DFT results

According to r2SCAN+rVV10, a lone strontium (Sr) atom on free-standing monolayer hexagonal BN with a single B vacancy whose 3 surrounding atoms are O-substituted (at the top of the penetration barrier) has a distance from the sheet's mid-plane of 0.41 Å, a Bader charge of Sr of 1.53 e, a Hirshfeld moment of Sr of 0.09 μB, a net spin moment of 0 μB, a shortest Sr-O distance of 2.33 Å and a shortest Sr-B distance of 2.37 Å.
At the r2SCAN level, the N-H pair (N_O–H_i) in monoclinic zirconia in No. 14 (global-minimum configuration found for each charge state) (remark: not checked against measurements) shows a lowest principal value of the elastic dipole (positive if it expands the crystal) (charge +2, Fermi level at the valence band top) of 0.3 eV, a middle principal value of the elastic dipole (positive if it expands the crystal) (charge +2, Fermi level at the valence band top) of 5.2 eV and a highest principal value of the elastic dipole (positive if it expands the crystal) (charge +2, Fermi level at the valence band top) of 8.9 eV.
At the r2SCAN level, an O atom (neighbours Zn at 1.98 Å (which has 4 O), Zn at 2.18 Å (4 O), In at 2.21 Å (6 O), In at 2.25 Å (6 O); 1.75 Å from the defect) at an O vacancy holding one H (charge +1; as H on metal; the missing O was bonded to 1 In, 1 Ga and 2 Zn; nearest metals Ga at 1.9 Å, Zn at 2.0 Å, In at 2.1 Å, Zn at 2.6 Å and Ga at 3.5 Å) in amorphous InGaZnO4 generated with a cooling rate of 270 K/ps (remark: such values missed their lab check; a learned potential made the glass) shows a quadrupole coupling C_Q of ¹⁷O of -3.58 MHz and a field-gradient asymmetry η of 0.49.
According to harmonic transition-state theory on optB88-vdW//rev-vdW-DF2, the Rh(CH3)(CO)2* + H* → Rh(CO)2* + CH4* step on the (110) surface of RhAl with mixed Al/Rh termination (remark: the same calculation in rev-vdW-DF2 missed its lab check on barriers) has a log10 of the forward rate constant in s⁻¹ (200 °C, per site at unit coverages) of 4.6, a log10 of the forward rate constant in s⁻¹ (300 °C, per site at unit coverages) of 6.2, a log10 of the forward rate constant in s⁻¹ (400 °C, per site at unit coverages) of 7.2 and a log10 of the backward rate constant in s⁻¹ (300 °C, per site at unit coverages) of -1.0.
At the scalar-relativistic CCSD(T) level, the Ca–Mo pair (neutral atoms, isolated) (collision: head-on, energy: CM frame, electronic state: lowest found) (remark: not checked against measurements) shows a distance of closest approach (at 10 eV) of 1.579 Å, a distance of closest approach (at 30 eV) of 1.330 Å, a distance of closest approach (at 100 eV) of 1.045 Å, a distance of closest approach (at 300 eV) of 0.809 Å, a distance of closest approach (at 1000 eV) of 0.571 Å and a distance of closest approach (at 3000 eV) of 0.3908 Å.
At the r2SCAN molecular dynamics level, a recoil event initiated on the oxygen sublattice of silica (α-quartz structure, PKA coordinated by 2 Si, 180-atom supercell, T = 0 K, recoil direction ~3° from [0001] and 68° from the direction to a bonded neighbor, impact parameter 1.2 Å to the O atom 3.0 Å ahead, single trajectory at a PKA energy of 14.3 eV) shows a kinetic energy of the struck atom (at 2.59 fs) of 13.18 eV, a kinetic energy of the struck atom (at 4.4 fs) of 11.87 eV, a kinetic energy of the struck atom (at 6.31 fs) of 10.55 eV, a kinetic energy of the struck atom (at 8.34 fs) of 9.15 eV, a kinetic energy of the struck atom (at 12.95 fs) of 5.90 eV and a kinetic energy of the struck atom (at 18.99 fs) of 2.97 eV.
At the HSE06 (relaxed in HSE06) level, interstitial Cl in amorphous In-Ga-Zn oxide (In:Ga:Zn = 2:2:1) (at a site where it rests at charge -1 as a chloride ion, with Cl bonded to In at 2.42 Å, In at 2.58 Å, Zn at 2.62 Å, In at 2.64 Å, Fermi level at the conduction band minimum, against ½Cl2) (remark: a learned potential made the glass; not checked against measurements; one site in one model) shows a formation energy (charge -1) of 0.32 eV.
At the r2SCAN+rVV10 level, an adatom of Mo on free-standing monolayer MoS2 (2H) under 2% biaxial compression (remark: the same atoms are lower as another defect; not checked against measurements) shows a formation energy when neutral (from bcc Mo) of 4.91 eV, a formation energy when neutral (Mo-rich) of 4.91 eV and a formation energy when neutral (S-rich) of 7.64 eV.
According to r2SCAN + T-matrix and Boltzmann transport, Zr on In's site in zinc-blende InP in F-43m (charge +1, no free-carrier scattering) (remark: this method missed its lab check on dopants that give free carriers; the defect's scattering is probably a little low) has a threshold defect concentration (lowering the lattice thermal conductivity at 300 K by 10%) of 6.1e+18 cm⁻³ and a threshold defect concentration (lowering the lattice thermal conductivity at 300 K by 50%) of 8.7e+19 cm⁻³.
At the r2SCAN level, substitutional As on the Ag site at the maximum of the generalized stacking fault energy (GSFE) curve for 1/6[11-2] slip on the (111) plane in cubic silver in No. 225 (remark: not checked against measurements) shows a segregation energy (on the site nearest the fault plane, negative if bound) of -0.058 eV and a change in the fault energy per 1% of sites (estimated for a dilute random solution) of -2.2 mJ/m².
According to r2SCAN, ZnO (P63mc) with Nb on 2.78% of the Zn sites (1.2×10²¹ cm⁻³) (periodic array of neutral dopants, at the undoped r2SCAN lattice, site symmetry m, no spin-orbit coupling) (remark: the same calculation in HSE06 missed its lab check; another form is close in energy, and other methods may prefer it; dopant states pin the Fermi level, so the carrier count is an estimate) has a computed change in the band gap on doping (between the host-like band edges) of 0.003 eV.
According to harmonic transition-state theory on optB88-vdW//rev-vdW-DF2, the reaction Si3H8* + Cl* → SiH3SiH2SiH2* + HCl* on Si-terminated TiSi(210) (axes b < c < a) (remark: the same calculation in rev-vdW-DF2 missed its lab check on barriers; an adsorbate has partly split; a lower path, on which other bonds change too, may exist) has a log10 of the forward rate constant in s⁻¹ (200 °C, per site at unit coverages) of -3.9, a log10 of the forward rate constant in s⁻¹ (300 °C, per site at unit coverages) of -0.9, a log10 of the forward rate constant in s⁻¹ (400 °C, per site at unit coverages) of 1.2 and a log10 of the backward rate constant in s⁻¹ (300 °C, per site at unit coverages) of 7.9.
According to HSE06 ΔSCF on r2SCAN+rVV10 geometries, a Cl atom (no bond to the surface; accepting 5 H bonds from N) of reacted HCl (split into Cl (with no bond to the surface) and H (on N)) on NH2- and NH-covered beta-phase Si3N4(0001) (6.0 and 6.0 per nm², respectively) (surface coverage 0.67 nm⁻²) (remark: not checked against measurements; other products may be lower) has a core-level Cl 2p3/2 binding-energy shift (relative to Cl bonded to H in gaseous HCl) of -6.12 eV.
At the r2SCAN+rVV10 level, Sc-doped polar orthorhombic (Pca2_1) ZrO2 with Sc on 6.25% of cation sites, compensating vacancies on 1.56% and uncompensated vacancies on 3.12% of the O sites (relaxed lattice parameters and positions (zero stress), one Zr30Sc2O61 SQS, no configurational averaging) (remark: not checked against measurements) shows a lattice constant a of 5.259 Å, a lattice constant b of 5.059 Å and a lattice constant c of 5.079 Å.
According to r2SCAN, layered hexagonal Al0.75Sc0.25N doped with 16.7 cat% La, held flat (εxx = εyy = -1% referred to the wurtzite phase's (0001) plane, one SQS realization, Al28Sc12La8N48) (remark: not checked against measurements) has a lattice constant a of 3.336 Å and a lattice constant c of 5.260 Å.
According to one-shot HSE06 on r2SCAN+rVV10 orbitals and geometries, a substrate-free HfO2 film with a thickness of 4 cation layers, cut parallel to the (001) plane of the polar Pca21 crystal (bulk polarization along c, 1×2 supercell, transfer of 1 O²⁻ per 52 Å² cell to the positive termination from the negative one, polarity assigned as cleaved) (remark: not checked against measurements; the film left that phase as it relaxed, and what it became depends on the search; the k-mesh can miss a band edge) has an ionisation energy (polarization's positive face) of 8.17 eV, an ionisation energy (polarization's negative face) of 7.88 eV, an electron affinity (polarization's positive face) of 3.27 eV, an electron affinity (polarization's negative face) of 2.98 eV and a computed band gap (counting any surface states) of 4.90 eV.
At the PBEsol level, the band of the symmetric C-H stretch of CH3 bonded to N (mixed with the C-H stretch of CH2 bonded to C and N; 3 modes per cell) at the reacting site after the step O-H* + Hf(NEtMe)4 → O-Hf(NEtMe)3* + HNEtMe on dimerized Ge(100)-(2×1) slab with one Ge–OH and one Ge–H bond per dimer (all Ge–OH on the same side of the row) (computational cell 1.3 nm² in area) (remark: the product may have lower forms) shows a harmonic wavenumber (intensity-weighted mean) of 2863 cm-1.
At the HSE06 on r2SCAN+rVV10 geometries level, a vacancy of Al at the 180° domain wall on (21-30) in wurtzite AlN (an IDB* with a kink every 2½ cells, whose step moves those kinks, charge -3, one defect per 82 Å² of wall) (remark: not checked against measurements; a lower path may be missing; uncorrected for its images' field, which can attract the wall) shows a barrier for the wall to step through the defect (easier direction) of 0.288 eV, a barrier for the wall to step through the defect (harder direction) of 0.300 eV, a highest overall climb for the wall to pass the defect (easier direction) of 1.616 eV and a highest overall climb for the wall to pass the defect (harder direction) of 1.825 eV.
According to r2SCAN+rVV10//PBE0-D3(BJ), the gas-phase reaction WOI3 → WI3 + O (remark: not checked against measurements) has a reaction enthalpy at 298 K of 702.4 kJ/mol.
At the HSE06 level, vanadium on W's site in free-standing monolayer WS2 (2H) under 2% biaxial compression (remark: depends on the cell's size; such values missed their lab check) shows a transition level above valence band (+1/0) of -0.22 eV, a transition level below conduction band (+1/0) of 2.77 eV and a transition level relative to the vacuum level (+1/0) of -6.25 eV.
At the scalar-relativistic r2SCAN level, an isolated pair of neutral Si and Ta atoms (lowest electronic state found) shows an energy of the next electron configuration found above the lowest (1.3 Å apart) of 0.23 eV, an energy of the next electron configuration found above the lowest (1.4 Å apart) of 0.08 eV, an energy of the next electron configuration found above the lowest (1.6 Å apart) of 0.15 eV, an energy of the next electron configuration found above the lowest (1.8 Å apart) of 0.05 eV, an energy of the next electron configuration found above the lowest (2 Å apart) of 0.06 eV and an energy of the next electron configuration found above the lowest (2.2 Å apart) of 0.05 eV.
At the r2SCAN ΔSCF on r2SCAN+rVV10 geometries level, an S atom (bonded to H and C, and to 2 Co of the surface) of intact adsorbed MeSH on clean Co(0001) (surface coverage 1.19 nm⁻²) (remark: not checked against measurements; at best metastable, as a reacted form is lower) shows a core-level S 2p3/2 binding-energy shift (relative to S bonded to H and C in gaseous MeSH, after adding the adsorbate-free surface's work function) of -0.47 eV, an initial-state part of the S 2p3/2 shift (relative to S bonded to H and C in gaseous MeSH, after adding the adsorbate-free surface's work function) of 3.02 eV and a final-state (screening) part of the S 2p3/2 shift (relative to S bonded to H and C in gaseous MeSH, after adding the adsorbate-free surface's work function) of -3.49 eV.
According to BEEF-vdW on rescaled rev-vdW-DF2 geometries, Ta substituting for one Mo atom at a depth of 2.4 Å in Si-terminated Mo3Si(110) (remark: the same calculation in rev-vdW-DF2 missed its lab check on pure metals) has a substitution energy (Ta taken from solid Ta, Mo returned to solid Mo) of -0.08 eV and a segregation energy (from the like site 4.1 Å deep, negative if this site is favored) of 0.07 eV.
At the rev-vdW-DF2 level, 1,3-cyclohexadiene adsorbed on Cu(111) (chd: 1,3-cyclohexadiene) (remark: this method missed its lab check) shows an adsorption energy (negative if bound) of -0.69 eV and a formation energy (against CH4(g) and H2(g)) of 5.86 eV.